Crystal, Space group, Method, Result
TlCaP3O9, P-6c2, r²SCAN, volume 15.5 Å³/atom
MgPd₅Al, "P4/mmm, No. 123", r²SCAN, bulk resistivity times mean free path along the axis where the product is largest 12.9 ×10⁻¹⁶ Ω m²
AcRuSbO, "P4/nmm, No. 129", r²SCAN, E_form -1.88 eV/atom
SrScPt2Ga, I-4m2, r²SCAN, shortest Pt–Ga distance 2.66 Å; shortest Sc–Pt distance 2.66 Å; shortest Sr–Pt distance 3.28 Å
Li₂BaPu₂O₇, "I4/mmm, No. 139", HSE06, computed Eg 2.54 eV
K₂BaYF₈, "I4̄m2, No. 119", r²SCAN, N(EF) 0.67 per eV per atom
Hf2ON2, P1, r²SCAN, E_hull 2 meV/atom; atomisation energy per atom 7.49 eV/atom; density 10.5 g/cm^3; formation energy with SOC -2.462 eV/atom
Ba₂Ir₃InSn₄, "P4̄m2, No. 115", r²SCAN, "ħω_p (intraband, unscreened) 3.77 eV; minimum principal-axis bare plasma energy ħω_p,min 2.43 eV; lowest plasmon excitation energy 11.77 eV; plasmonic quality factor −ε1/ε2 at 633 nm 0.43; αs (opaque sample) 42 %; visible light transmission (VLT) through a 10 nm film 38 %"
LiFe(PO4)(OH), P-1, r2SCAN+U shifted to the HSE06 gap, "energy at which direct absorption first reaches 1 per micrometre 4.03 eV; computed E_onset − Eg 0.02 eV; energy at which direct absorption first reaches 10 per micrometre 4.14 eV; linear absorption coefficient (direct transitions, 589 nm) 0.00 per μm; ideal solar conversion efficiency of a 0.5 micron thick PV cell without phonon-assisted absorption 0.0 %"
Zr₃CoNi, "C2/m, No. 12", r²SCAN, ⟨V_Bader⟩(Zr) 16.6 Å³; ⟨V_Bader⟩(Co) 19.3 Å³; ⟨V_Bader⟩(Ni) 19.7 Å³
Rh₄Pd₅Si₄, "I4/m, No. 87", r²SCAN, ε1 at 633 nm -2.5; imaginary permittivity ε″ at 633 nm 19
Ba₂CrNbO₆, "Fm3̄m, No. 225", r2SCAN+U, shortest Nb–O distance 2.00 Å; shortest Cr–O distance 2.03 Å; shortest Ba–O distance 2.85 Å